ScGaAlN3 (P6_3mc, hexagonal), neutral aluminum vacancy (VAl), simulation box of 36 atoms by PBEsol (remark: doubtful: the moment doesn't fit the electron count, so bands are partly filled on this k-mesh) => net magnetic moment of the simulation cell (spin only) 2.837 μ_B, maximum site-projected spin moment 0.478 μ_B
ZrRuIrAl (F-43m, cubic) by HSE06 => computed largest eigenvalue gap in the neighborhood of the Fermi level 0.707 eV, computed occupied-unoccupied gap 0.707 eV
NiFe, thin (110)-oriented layer, thickness ≈ 10 Å, indexed as {110} in the underlying cubic cell, Co substituted for the outermost Fe by PBEsol => density of electronic states g(E) within roughly 0.2 eV on either side of the Fermi level 1.123 states/eV per atom, spin polarisation in the vicinity of the Fermi level -69.09 %, maximum site-projected spin moment 2.614 μ_B
UNi2Al3 (Cmmm, orthorhombic), lanthanum on the uranium site (LaU), on 1 of 6 sublattice sites by LDA => density of electronic states g(E) within roughly 0.4 eV on either side of the Fermi level 1.145 states/eV per atom, spin polarisation in the vicinity of the Fermi level 8.61 %, net magnetic moment of the simulation cell (spin only) 1.557 μ_B, maximum site-projected spin moment 1.598 μ_B
CeN (Fm-3m), (110) surface, 5.3 Å film by optPBE-vdW => density of electronic states g(E) within roughly 0.2 eV on either side of the Fermi level 3.290 states/eV per atom
PtTeSe4 (P-1), sheet, 2 layers by TM => CBM depth below vacuum 4.70 eV
(100) HfAuAg surface (P4/nmm, tetragonal), 6.9 Å thick layer by HSE06 => electron work function 3.63 eV
Ca6Si2O (P2_1/c, monoclinic), hafnium on the calcium site (HfCa) (site 1 of 3), on 1 of 24 sublattice sites by LC-ωPBE => net magnetic moment of the simulation cell (spin only) 2 μ_B, maximum site-projected spin moment 0.376 μ_B